HfTi6Mn8Al (Pm-3m)
functional: DFT-r2SCAN
formation energy: -0.13 eV/atom

Si2Sb3 (P21/m)
functional: r2SCAN+rVV10
formation energy: 0.04 eV/atom

TiMo3Sn2 (P3m1)
functional: DFT-r2SCAN
formation energy: -0.07 eV/atom

Pd3InAs3 (Pc)
functional: r2SCAN+rVV10
formation energy: -0.37 eV/atom

hexagonal CaAl2O4
functional: DFT-r2SCAN
formation energy: -3.31 eV/atom
lab value: CaAl2O4 (P21/c): formation enthalpy = -2326.3 kJ/mol (298.15 K)

Mn2AlC (R-3m)
functional: DFT-r2SCAN
formation energy: -0.18 eV/atom

InGaN2 (Pna21)
functional: DFT-r2SCAN
formation energy: -0.36 eV/atom

NiFe2SiO6 (P-3)
functional: r2SCAN+U
formation energy: -2.00 eV/atom

Zn2Sc2S5 (P-3m1)
functional: r2SCAN+rVV10
formation energy: -1.54 eV/atom

Cu3Ru4O12 (Im-3)
functional: r2SCAN+U
formation energy: -1.09 eV/atom

Lu2ZnO4 (P-3m1)
functional: DFT-r2SCAN
formation energy: -3.10 eV/atom

GaSnTaS5 (P1)
functional: r2SCAN+rVV10
formation energy: -0.81 eV/atom

Cu3TeS (Im-3)
functional: DFT-r2SCAN
formation energy: 0.05 eV/atom

Ba4Ni2O7 (C2/m)
functional: DFT-r2SCAN
formation energy: -2.22 eV/atom

RbZnSb (P4/nmm)
functional: r2SCAN+rVV10
formation energy: -0.44 eV/atom

LaTe2 (P4/nmm), spin polarization neglected
functional: r2SCAN+rVV10
formation energy: -1.64 eV/atom

TiSn3O5 (C2/m)
functional: r2SCAN+rVV10
formation energy: -1.98 eV/atom

CaCo3C (Pm-3m)
functional: DFT-r2SCAN
formation energy: 0.22 eV/atom

Zn3SnO5 (Pmn21)
functional: r2SCAN+rVV10
formation energy: -1.75 eV/atom

LaTiN2 (P4/nmm)
functional: DFT-r2SCAN
formation energy: -1.68 eV/atom

SrMg2Fe2Cu2P4 (I4mm)
functional: DFT-PBEsol
formation energy: -0.65 eV/atom

Ca2Cu5Co4AuGe4O24 (P2/m)
functional: DFT-r2SCAN
formation energy: -1.41 eV/atom

ZnSn2Sb2 (Cmc21)
functional: r2SCAN+rVV10
formation energy: -0.05 eV/atom

Ga2WN4 (P4122)
functional: DFT-r2SCAN
formation energy: -0.30 eV/atom

ZnCr2ZrSe6 (P2/m)
functional: r2SCAN+rVV10
formation energy: -1.06 eV/atom

TaNF2 (Pbca)
functional: r2SCAN+rVV10
formation energy: -2.61 eV/atom

Sr3Sn2S7 (Pbam)
functional: r2SCAN+rVV10
formation energy: -1.52 eV/atom

W2MnB2 (P4/mbm)
functional: DFT-r2SCAN
formation energy: -0.43 eV/atom

Mn2InGaAl2Te6Se2 (Pm)
functional: r2SCAN+rVV10
formation energy: -0.57 eV/atom

Au3Ga4Al2 (Immm)
functional: DFT-r2SCAN
formation energy: -0.29 eV/atom

Cr3GaC (Cmcm)
functional: DFT-r2SCAN
formation energy: -0.03 eV/atom

Ba3Ti2ReO6(BO3)2 (Ima2)
functional: DFT-r2SCAN
formation energy: -2.93 eV/atom